DFT results

## rhombohedral BeB<sub>2</sub>N<sub>2</sub> in R-3m, no. 166
r2SCAN results
shear modulus: 229.2 GPa
modulus of elasticity in tension: 549 GPa

## tetragonal Sc<sub>2</sub>FeRh<sub>5</sub>B<sub>2</sub> in P4/mbm, no. 127
r2SCAN results
shear modulus: 104 GPa
modulus of elasticity in tension: 267 GPa

## tetragonal CuGa<sub>2</sub>AsSe<sub>2</sub> in I-4m2, no. 119
r2SCAN results
shear modulus: 36 GPa
modulus of elasticity in tension: 92 GPa

## orthorhombic VMnB in Cmcm, no. 63
r2SCAN results
shear modulus: 150 GPa
modulus of elasticity in tension: 342 GPa